DFT results

When orthorhombic HfNbGa2 (space group #38) is calculated with r2SCAN meta-GGA, the incompressibility is 149 GPa.
When orthorhombic CuInHfTe2Se (space group #63) is calculated with r2SCAN+rVV10, the incompressibility is 41 GPa.
We ran r2SCAN meta-GGA on Zr4VRu5 (space group P4/mmm) and found that its incompressibility is 199 GPa.
When Y2CuZn3Ga4 (space group P-4m2) is calculated with r2SCAN meta-GGA, the incompressibility is 90 GPa.
We ran r2SCAN meta-GGA on TiRhAl (space group P-62m) and found that its incompressibility is 173 GPa.
When B2 ErMg is calculated with r2SCAN meta-GGA, the incompressibility is 46 GPa.
We ran r2SCAN meta-GGA on Sr5(BO3)3Br (space group C2221) and found that its incompressibility is 77 GPa.
When orthorhombic La4IrSn8 (space group #25) is calculated with r2SCAN meta-GGA, the incompressibility is 58 GPa.
When tetragonal Sr3CaMn2FeO10 (space group #107) is calculated with r2SCAN+U, the incompressibility is 155 GPa.
We ran r2SCAN+U on monoclinic BaMn2O4 (space group #11) and found that its incompressibility is 99 GPa.
We ran r2SCAN meta-GGA on orthorhombic Zr2Ti3In3 (space group #71) and found that its incompressibility is 97 GPa.
We ran r2SCAN meta-GGA on orthorhombic Cs2RuO4 (cesium ruthenate) (space group #62) and found that its incompressibility is 23 GPa.
We ran r2SCAN meta-GGA on Ba3Au2Sn2 (space group C2/m) and found that its incompressibility is 35 GPa.
We ran r2SCAN+rVV10 on Sb2Te5 (space group C2/m) and found that its incompressibility is 10 GPa.
We ran r2SCAN meta-GGA on hexagonal Ta3C2P (space group #194) and found that its incompressibility is 286 GPa.
We ran r2SCAN meta-GGA on hexagonal Zr5RuSb3 (space group #193) and found that its incompressibility is 118 GPa.